Computed values

- V3Nb3CN5 (Cm, #8): r2SCAN meta-GGA N(E) within ~0.4 eV of EF 0.383 states/eV per atom
- TaCuAl (Amm2, #38), at 2 gigapascals: BLYP N(E) within ~0.4 eV of EF 0.567 states/eV per atom